Simulation summary

zinc-blende GaP [F-43m], Ga vacancy / r²SCAN with HSE06 band edges (remark: further charges may be stable) / PL FWHM (300 K, hole capture, initial charge 0): 0.32 eV
epsilon-V$_{4}$Ag$_{2}$O$_{11}$, $\mathrm{v_{O}}$, crystallographic site 4i, (x, y, z) = (0.18, 0, 0.02) / r²SCAN with HSE06 band edges (remark: further charges may be stable) / PL FWHM (300 K, hole capture, initial charge +1): 0.46 eV
ordered MgTe$_{0.5}$Se$_{0.5}$ [Cm, No. 8], $\mathrm{Pm_{Mg}}$, 2a position with (x, y, z) = (0.75, 0, 0.21) / r²SCAN+rVV10 with HSE06 band edges (remark: further charges may be stable) / PL FWHM (300 K, hole capture, initial charge 0): 0.42 eV
ZrGe2O6 [C2/c], Al on Zr's site / r²SCAN with HSE06 band edges / PL FWHM (300 K, electron capture, initial charge 0): 0.77 eV
ordered AlSb$_{0.5}$As$_{0.5}$ [P-4m2, No. 115], $\mathrm{Sb_{Al}}$ / r²SCAN+rVV10 with HSE06 band edges / PL FWHM (300 K, hole capture, initial charge 0): 0.23 eV
ordered Cd$_{0.5}$Zn$_{0.5}$Te [Cm, No. 8], $\mathrm{Te_{Cd}}$, 2a position with (x, y, z) = (0.24, 0, 0.74) / r²SCAN+rVV10 with HSE06 band edges (remark: further charges may be stable) / PL FWHM (300 K, hole capture, initial charge -2): 0.29 eV
ordered AgAlTe$_{0.5}$S$_{1.5}$ [C2, No. 5], $\mathrm{Te_{Al}}$ / r²SCAN with HSE06 band edges / PL FWHM (300 K, electron capture, initial charge +1): 0.38 eV
La$_{4}$Si$_{2}$O$_{7}$Se$_{3}$ [I4$_{1}$/amd, No. 141], $\mathrm{Se_{O}}$, 8e Wyckoff site, (x, y, z) = (0, 0.25, 0.14) / r²SCAN with HSE06 band edges / PL FWHM (300 K, hole capture, initial charge -2): 0.68 eV
4H-SiC, $\mathrm{K_{C}}$, 2b site (1/3, 2/3, 0.44) / r²SCAN with HSE06 band edges (remark: further charges may be stable) / PL FWHM (300 K, hole capture, initial charge +1): 0.32 eV
petedunnite (ZnCaSi$_{2}$O$_{6}$), $\mathrm{Co_{Zn}}$ / r²SCAN with HSE06 band edges (remark: further charges may be stable) / PL FWHM (300 K, hole capture, initial charge -1): 0.73 eV
takedaite (Ca$_{3}$B$_{2}$O$_{6}$), $\mathrm{Li_{Ca}}$ / r²SCAN with HSE06 band edges (remark: further charges may be stable) / PL FWHM (300 K, electron capture, initial charge 0): 0.81 eV
NaKS [Pnma, No. 62], $\mathrm{P_{S}}$ / r²SCAN with HSE06 band edges / PL FWHM (300 K, hole capture, initial charge -1): 0.42 eV
In$_{2}$Se$_{3}$ [Cc, No. 9], $\mathrm{As_{Se}}$, 4a position with (x, y, z) = (0.18, 0.08, 0.39) / r²SCAN+rVV10 with HSE06 band edges / PL FWHM (300 K, electron capture, initial charge 0): 0.24 eV
MgCa$_{2}$Li$_{4}$Si$_{2}$N$_{6}$ [C2/m, No. 12], $\mathrm{V_{N}}$, on the 8j site with fractional coordinates 0.18, 0.14, 0.25 / r²SCAN with HSE06 band edges (remark: further charges may be stable) / PL FWHM (300 K, electron capture, initial charge +2): 0.64 eV
MgGeN$_{2}$ [Cm, No. 8], $\mathrm{Ge_{N}}$, 2a position with (x, y, z) = (0.2, 0, 0.09) / r²SCAN with HSE06 band edges (remark: further charges may be stable) / PL FWHM (300 K, hole capture, initial charge -1): 0.45 eV
MgCaP$_{2}$O$_{7}$ [P-1, No. 2], $\mathrm{Mg_{Ca}}$ / r²SCAN with HSE06 band edges / PL FWHM (300 K, electron capture, initial charge +1): 0.89 eV
InAgTe$_{2}$ [I-42d, No. 122], $\mathrm{Sn_{In}}$ / r²SCAN+rVV10 with HSE06 band edges / PL FWHM (300 K, hole capture, initial charge 0): 0.24 eV
CuLuSrS$_{3}$ [Cmcm, No. 63], $\mathrm{V_{S}}$, 8f lattice site located at 0, 0.37, 0.56 / r²SCAN with HSE06 band edges (remark: further charges may be stable) / PL FWHM (300 K, electron capture, initial charge +2): 0.45 eV
α-BeCl$_{2}$, $\mathrm{V_{Cl}}$ / r²SCAN+rVV10 with HSE06 band edges / PL FWHM (300 K, hole capture, initial charge 0): 0.88 eV
Bi$_{2}$Sr$_{4}$O [I4/mmm, No. 139], $\mathrm{V_{O}}$ / r²SCAN+rVV10 with HSE06 band edges (remark: further charges may be stable; By its imaginary polar vibration the perfect crystal would distort at 0 K, and these numbers are for the undistorted form) / PL FWHM (300 K, hole capture, initial charge 0): 0.29 eV
ZnSb$_{2}$O$_{4}$ [P4$_{2}$/mbc, No. 135], $\mathrm{V_{O}}$, Wyck. 8h, x/a = 0.14, y/b = 0.4, z/c = 0 / r²SCAN with HSE06 band edges (remark: further charges may be stable) / PL FWHM (300 K, hole capture, initial charge 0): 0.48 eV
ordered Ga$_{0.2}$Al$_{0.8}$Sb [Imm2, No. 44], $\mathrm{O_{Sb}}$, Wyck. 4d, x/a = 0, y/b = 0.1, z/c = 0.75 / r²SCAN+rVV10 with HSE06 band edges (remark: further charges may be stable) / PL FWHM (300 K, electron capture, initial charge +1): 0.31 eV
In$_{2}$CaF$_{8}$ [C2/m, No. 12], $\mathrm{O_{F}}$, on the 8j site with fractional coordinates 0.14, 0.19, 0.32 / r²SCAN with HSE06 band edges (remark: further charges may be stable) / PL FWHM (300 K, hole capture, initial charge -1): 0.80 eV
Ga$_{7}$BN$_{8}$ [Cm, No. 8], $\mathrm{V_{N}}$, site multiplicity 4, Wyckoff letter b, coordinates 0.08, 0.28, 0.53 / DD-RSH-CAM (remark: further charges may be stable) / PL FWHM (300 K, electron capture, initial charge +2): 0.61 eV
CaLi$_{2}$GeO$_{4}$ [I-42m, No. 121], $\mathrm{V_{Ca}}$ / r²SCAN with HSE06 band edges / PL FWHM (300 K, electron capture, initial charge -1): 0.72 eV
Ga$_{2}$SiS [I-42d, No. 122], $\mathrm{F_{S}}$ / r²SCAN with HSE06 band edges / PL FWHM (300 K, hole capture, initial charge 0): 0.44 eV
TiBa$_{4}$Sb$_{4}$ [P4$_{2}$/nmc, No. 137], $\mathrm{O_{Sb}}$ / r²SCAN+rVV10 with HSE06 band edges / PL FWHM (300 K, hole capture, initial charge 0): 0.20 eV
MgCa$_{2}$As$_{2}$ [Cmc2$_{1}$, No. 36], $\mathrm{Ca_{i}}$ / r²SCAN+rVV10 with HSE06 band edges (remark: further charges may be stable) / PL FWHM (300 K, hole capture, initial charge +1): 0.41 eV
ScOCl [Pmmn, No. 59], $\mathrm{O_{Cl}}$ / r²SCAN+rVV10 with HSE06 band edges / PL FWHM (300 K, electron capture, initial charge 0): 0.78 eV
calcium-ferrite-type Co$_{2}$CaO$_{4}$, $\mathrm{H_{i}}$ / r²SCAN with HSE06 band edges / PL FWHM (300 K, hole capture, initial charge 0): 0.36 eV
Ti$_{3}$Ba$_{4}$O$_{10}$ [Fmm2, No. 42], $\mathrm{Al_{Ti}}$, 8c position, (x, y, z) = (0, 0.14, 0.49) / r²SCAN with HSE06 band edges / PL FWHM (300 K, electron capture, initial charge 0): 0.66 eV
B-Ta$_{2}$O$_{5}$, $\mathrm{As_{O}}$, 8f lattice site located at 0.11, 0.45, 0.97 / r²SCAN with HSE06 band edges (remark: further charges may be stable) / PL FWHM (300 K, hole capture, initial charge -1): 0.56 eV